Simulation summary

Formula, System, Theory, Remark, Ga 1s BE shift (initial state only) vs. mean Ga BE of the defect-free film [eV], "Ga 1s BE shift (initial state only, same atom, defective minus pristine) [eV]"
amorphous Ga-Zn-O with Ga:Zn = 2:1, "Ga atom (bonded to 4 O; 3.27 Å from the defect) at interstitial H (charge -1; as H on metal; nearest metals Ga at 1.6 Å, Ga at 2.7 Å, Zn at 3.0 Å, Zn at 3.0 Å and Ga at 3.1 Å)", r²SCAN, "not checked against measurements; a learned potential made the glass; usually not the lowest form at this charge; without the cell's charged background, about 0.2 eV higher per unit of positive charge; with the core hole its sign may differ", -0.46, -0.10